Q: What does RPBE//rev-vdW-DF2 give for the reaction NCCN* → 2 CN* on Rh(111)?
A: The activation energy from the adsorbed reactant is 1.05 eV.

Task: estimate the r2SCAN+rVV10//rev-vdW-DF2 result for the reaction Ru(CH2CHCHCH2)(PhEt)* → Ru(CH2CHCHCH2)* + PhEt* on Ru(0001) precovered with 7.5 H per nm² (1.59 nm² cell, PhEt: ethylbenzene) (remark: the same calculation in rev-vdW-DF2 missed its lab check on clean surfaces' barriers; the barrier may be far too high, as the path may not begin at the reactant's lowest pose).
Answer: activation energy from the adsorbed reactant 0.41 eV, transition-state energy referenced to the vapour-phase reactant -3.21 eV and change in apparent activation energy relative to the clean surface, both measured from the gas phase 0.60 eV